Calculated properties

At the DFT-HSE06 level, Ta3Nb2V2N7 in P3m1, trigonal shows a theoretical energy of the lowest unoccupied state relative to the highest occupied state of 0.000 eV.
According to DFT-HSE06, the (110) surface of MgAu2Bi in P4/mmm (9.7 Å film) (remark: doubtful: it includes the strain energy of another functional's geometry) has a specific surface energy of 0.6 J m⁻².
According to DFT-HSE06, Al2Si2O7(0 1 0) surface in C2/m, monoclinic (12.2 Å film) has a specific surface energy of 1.2 J m⁻².
According to PBEsol+SOC, CoTeBr in Pmmn, orthorhombic (remark: doubtful) has a density of states within about 0.2 eV of the Fermi energy of 0.554 states/eV per atom.
At the DFT-HSE06 level, a (100) film of Pd8Au3 (about 8 Å thick ({510} on the underlying cubic axes), with Pt for the outermost Pd) shows a density of states within about 0.2 eV of the Fermi energy of 0.627 states/eV per atom.
At the MACE-MPA-0 (machine-learned potential) level, Sb12P2Se14Te7 in R3, rhombohedral (far pair) (remark: doubtful: it includes the strain energy of another functional's geometry) shows a pair interaction energy (negative = attractive) of 0.143 eV.
According to DFT-PBEsol, Ca2NF (calcium nitride fluoride) in Fd-3m, cubic has a compression modulus of 75 GPa.
According to HSE03, VCu7Ru in Imm2, orthorhombic has a theoretical energy band gap of 0.0 eV.
According to PBEsol+D3(BJ), a two-dimensional structure of ordered InSe0.5S0.5 in Imm2, orthorhombic (1 layer) has a theoretical energy band gap of 1.7 eV.
According to DFT-r2SCAN, Ti3Rh6Sn2Ge in Immm, orthorhombic has a compression modulus of 204 GPa.
According to DFT-PBEsol, the neutral oxygen vacancy in Sr2ZrAlO6 in Fm-3m, cubic (30-atom cell, from the pure elements) has an E_form of 0.4 eV.
At the r²SCAN+D3(BJ) level, In8TeS2Se5 in Pm shows an electron effective mass m* of 0.13 m0.
At the DFT-PBEsol level, TaNb2As(1 1 0) surface in I-4, tetragonal (14.5 Å film) shows a specific surface energy of 2.0 J m⁻².
According to r²SCAN+D3(BJ), a two-dimensional structure of SnZnS2 in Cm, monoclinic (1 layer) (remark: doubtful) has an electron affinity χ of 4.0 eV.
At the rVV10 level, a two-dimensional structure of Li2PdBr6 in P-31m, trigonal (1 layer) shows a formation energy per atom of -1.1 eV atom⁻¹.
According to MACE-MPA-0 (machine-learned potential), BaMgO2 in Pnma has an average volume per atom of 16 Å3/atom.